| Formula | Space group | Case | Functional | Remark | Cleaving energy [J m-2] |
|---|---|---|---|---|---|
| HfSnS$_2$Se$_2$ | P2/m, No. 10 | freestanding sheet, 3L | PBE+D3(BJ) | - | 0.39 |
| ordered Sn$_{0.5}$Ge$_{0.5}$Se | P2$_1$/m, No. 11 | freestanding sheet, 1 monolayer | rev-vdW-DF2 | doubtful | 0.45 |
| TiSnSe4 | Pmn21 | sheet, 2 layers | optB88-vdW | - | 0.38 |
| Bi$_2$SSe$_2$ | R-3m, No. 166 | freestanding sheet, 1 monolayer | r2SCAN+rVV10 | - | 0.29 |
| Hf$_2$ZrSSe$_5$ | Cm, No. 8 | freestanding sheet, 2L | PET-OMAD-S+D3(BJ) (machine-learned potential) | - | 0.74 |
| Bi$_2$OS$_2$ | P4/nmm, No. 129 | freestanding sheet, 2L | rev-vdW-DF2 | - | 0.60 |
| W$_2$MoS$_5$Se | Cm, No. 8 | freestanding sheet, 1 monolayer | PBE+D3(BJ) | - | 0.54 |
| MoReS4 | Pmmn | sheet, 2 layers | PBE+D3(BJ) | - | 0.60 |